formula  system  theory  remark  result
amorphous In-Ga-Zn oxide (In:Ga:Zn = 5:1:6)  O atom (bonded to 2 In and 1 Zn; 2.59 Å from the defect) at interstitial H (charge -1; as H on metal; nearest metals Zn at 1.7 Å, In at 2.0 Å, In at 2.6 Å, Zn at 3.0 Å and Ga at 3.1 Å)  r2SCAN  such values missed their lab check; a learned potential made the glass; usually not the lowest form at this charge; the sign means little, as η is near 1  nuclear quadrupole coupling constant C_Q of ¹⁷O 3.04 MHz; quadrupolar asymmetry 0.94
Mo(C6H6)(CO)3 adsorbed on Mo(110) precovered with 11.4 O per nm²  1.75 nm² cell  rev-vdW-DF2  this method missed its lab check on clean surfaces; the layer rearranges into a higher form than its reference, and a lower one may exist; the layer has a lower arrangement that the search missed  adsorbate binding energy (negative = attractive) -1.95 eV
the reactant complex of the gas-phase reaction HfI4 + Si(OH)3(Si(OH)3) → Hf(Si(OH)3)I3 + SiI(OH)3  singlet; second reactant: a molecular model of an oxygen vacancy, which is an Si-Si bond; surface modeled: silica  PW6B95-D3(BJ)//ωB97X-D3(BJ)  not checked against measurements  enthalpy relative to the separated reactants at 298 K -132.2 kJ mol⁻¹
interstitial O in amorphous InGaZnO4 of low density (5.24 g/cm³)  mean over sites, Fermi level at the conduction band minimum, against ½O2  DD-PBE0  a learned potential made the glass; not checked against measurements, and a related check on crystals missed  formation energy in charge state 0 0.92 eV; formation energy in charge state -2 -2.21 eV
a-InGaZnO (In:Ga:Zn = 1:2:1)  O atom (bonded to 1 Ga and 2 Zn at 1.87 to 1.94 Å), pristine, quenched model 4  r2SCAN  such values missed their lab check; a learned potential made the glass  nuclear quadrupole coupling constant C_Q of ¹⁷O 3.26 MHz; quadrupolar asymmetry 0.54
aqueous [CrF2(H2O)4]⁺  octahedral, quartet  B3LYP-D4/C-PCM with no outer waters  -  oxygen–hydrogen bond length for the most positive hydrogen 0.973 Å; E_ZPE 273.9 kJ mol⁻¹; ligancy of Cr 6
Si-Si bond-breaking attack of OH⁻(aq) on the Si(SiH3)(OH)F-SiH3 cluster model of silicon  3 extra explicit H2O, [etchant] = 1 M, associative pathway  ωB97M-V/SMD//B3LYP-D4  this method missed its lab check  ΔG(separated reactants → product complex) at 25 °C -139.7 kJ mol⁻¹
a-InGaZnO (In:Ga:Zn = 1:3:2)  O atom (bonded to 1 In and 2 Ga; 3.30 Å from the defect) at an O vacancy holding one H (charge +1; as H on metal; the missing O was bonded to 2 Ga and 1 Zn; nearest metals Ga at 1.7 Å, Zn at 1.9 Å, Ga at 2.1 Å, Ga at 2.9 Å and In at 3.5 Å)  r2SCAN  such values missed their lab check; a learned potential made the glass  nuclear quadrupole coupling constant C_Q of ¹⁷O 4.57 MHz; quadrupolar asymmetry 0.54
m-hafnium dioxide  Cr_Hf defect, charge 0, spin 1, about C1 symmetry, nucleus: Hf with 7 O at 2.03 to 2.24 Å, 3.09 Å from the atom with the most spin  r2SCAN on HSE06 geometries  -  site spin magnetisation (Voronoi-cell integration) 0.005 electrons
gas-phase ion-pair formation e⁻ + SnMe2F2 → SnMeF2⁻ + CH3⁺ + e⁻  -  PBE0-D3(BJ)//ωB97X-D3(BJ)  not checked against measurements  thermochemical threshold at 0 K 10.09 eV
Si3N4(0001) (β phase, NH2: 6.0 nm⁻², NH: 6.0 nm⁻²)  Zr atom (in Cl2H2NZr; bonded to N and 2 Cl, and to 4 N of the surface) of the adsorbed product of the step N-ZrCl3* + NH3 → N-ZrCl2(NH2)* + HCl (earlier: ZrCl4 binds at N-H and loses Cl as HCl), adsorption density 0.67 nm⁻²  PBEsol ΔSCF on r2SCAN+rVV10 geometries  not checked against measurements; the product may have lower forms; less sure for a transition metal in a compound  XPS chemical shift of Zr 3d5/2 vs. Zr bonded to 4 Cl in ZrCl4(g) -4.38 eV
amorphous SiO2 film surface with an areal OH density of 4.1/nm²  inhibitor layer of benzaldehyde (bound by benzaldehyde + H* → C7H7O*), 1.45 nm² supercell  HSE06-D3(BJ)//r2SCAN+rVV10  r2SCAN+rVV10 missed its lab check on layers' densities and losses; one patch of a glass that a learned potential made; the slab has a lower form; this layer may not form  ΔE per molecule added, θ = 0 → 0.7 nm⁻² -1.09 eV; ΔE per molecule added, θ = 0.7 → 1.4 nm⁻² -0.59 eV; ΔE per molecule added, θ = 1.4 → 2.1 nm⁻² -0.55 eV; ΔE per molecule added, θ = 2.1 → 2.8 nm⁻² -0.60 eV; ΔE per molecule added, θ = 2.8 → 3.4 nm⁻² -0.57 eV; ΔE per molecule added, θ = 3.4 → 4.1 nm⁻² 0.47 eV
β-ZrF4(-111) surface  ligand transfer F* + BCl3 → Cl* + BFCl2, which hands Cl to a top Zr atom (originally bonded to 6 F), 1.80 nm² surface cell  r2SCAN+rVV10  -  length of the Cl–Zr bond formed in the reaction, in the product geometry 2.33 Å
H-transfer step from adsorbed SiH2CH3 to the Ni(111) surface, SiH2CH3* → SiHCH3* + H*  -  optB88-vdW//rev-vdW-DF2  not checked against measurements  reaction energy relative to isolated adsorbed species, without coadsorbate interactions -0.31 eV
gas-phase reaction GaMe2(OtBu) → GaMe2(OH) + Me2C=CH2  -  r2SCAN-D4//PBE0-D3(BJ)  not checked against measurements  298 K reaction enthalpy 58.8 kJ mol⁻¹
the aqueous conversion of [HfCl(OH)3(H2O)2] (distorted octahedral, singlet) to [HfCl(OH)3(H2O)3] (capped octahedral, singlet)  balanced by liquid water  ωB97M-V/SMD//B3LYP-D4 with no outer waters  not checked against measurements  standard ΔG at 25 °C 23.6 kJ mol⁻¹